Ti2CoAl8 [P4/mmm], on the lattice of Zr2CoAl8 by DFT-r2SCAN → mean nearest-neighbour (NN) spacing 2.676 angstrom, average of the 12 shortest interatomic distances from the Ti site 2.883 angstrom